DFT results

When LiSrO (space group P4/nmm) is calculated with DFT-r2SCAN, the width of the clear window above the lowest plasmon is 0.67 eV, the width of the hyperbolic range of photon energy is 0.66 eV, the chroma C* is 26, the lightness L* is 50, the redness a* is 25 and the yellowness b* is -8.
When tetragonal Sc5N4F (space group I4/m, no. 87) is calculated with DFT-r2SCAN, the width of the clear window above the lowest plasmon is 0.00 eV, the width of the hyperbolic range of photon energy is 0.00 eV, the chroma C* is 45, the lightness L* is 51, the redness a* is 35 and the yellowness b* is 29.
When tetragonal CoMg2H6 (space group P42/mnm, no. 136) is calculated with DFT-r2SCAN, the width of the clear window above the lowest plasmon is 0.98 eV, the width of the hyperbolic range of photon energy is 0.40 eV, the chroma C* is 9, the lightness L* is 47, the redness a* is -4 and the yellowness b* is -8.
We ran DFT-r2SCAN on trigonal Hf18MgLi5N24 (space group P-3m1, no. 164) and found that its width of the clear window above the lowest plasmon is 0.55 eV, its width of the hyperbolic range of photon energy is 0.00 eV, its chroma C* is 35, its lightness L* is 34, its redness a* is 28 and its yellowness b* is -22.
We ran DFT-r2SCAN on rhombohedral Ti8Li5O16 (space group R-3m, no. 166) and found that its width of the clear window above the lowest plasmon is 2.62 eV, its width of the hyperbolic range of photon energy is 0.00 eV, its chroma C* is 23, its lightness L* is 24, its redness a* is -5 and its yellowness b* is -22.
When tetragonal Bi2K4O (space group I4/mmm, no. 139) is calculated with DFT-r2SCAN, the width of the clear window above the lowest plasmon is 0.00 eV, the width of the hyperbolic range of photon energy is 1.05 eV, the chroma C* is 16, the lightness L* is 80, the redness a* is -3 and the yellowness b* is 16.
We ran DFT-r2SCAN on monoclinic Mg2Ag6CaGe4O12 (space group C2/m, no. 12) and found that its width of the clear window above the lowest plasmon is 1.47 eV, its width of the hyperbolic range of photon energy is 1.74 eV, its chroma C* is 49, its lightness L* is 47, its redness a* is 46 and its yellowness b* is 15.
When tetragonal Li2Na4GeSbS2 (space group I4/mmm, no. 139) is calculated with DFT-r2SCAN, the width of the clear window above the lowest plasmon is 0.06 eV, the width of the hyperbolic range of photon energy is 2.58 eV, the chroma C* is 12, the lightness L* is 81, the redness a* is -3 and the yellowness b* is 12.
When trigonal Ta3Sr2KO9 (space group P-3m1, no. 164) is calculated with DFT-r2SCAN, the width of the clear window above the lowest plasmon is 2.98 eV, the width of the hyperbolic range of photon energy is 0.00 eV, the chroma C* is 89, the lightness L* is 56, the redness a* is 62 and the yellowness b* is 64.
We ran DFT-r2SCAN on orthorhombic LiPo4Te3 (space group Immm, no. 71) and found that its width of the clear window above the lowest plasmon is 0.00 eV, its width of the hyperbolic range of photon energy is 0.00 eV, its chroma C* is 0.0, its lightness L* is 95, its redness a* is 0.00 and its yellowness b* is 0.0.
We ran DFT-r2SCAN on rhombohedral Ba3C6NF2 (space group R3m, no. 160) and found that its width of the clear window above the lowest plasmon is 0.66 eV, its width of the hyperbolic range of photon energy is 1.17 eV, its chroma C* is 17, its lightness L* is 34, its redness a* is 10 and its yellowness b* is -13.
We ran r2SCAN+rVV10 on tetragonal CuSmAsO (space group P4/nmm, no. 129) and found that its width of the clear window above the lowest plasmon is 0.45 eV, its width of the hyperbolic range of photon energy is 0.67 eV, its chroma C* is 5, its lightness L* is 57, its redness a* is -5 and its yellowness b* is -1.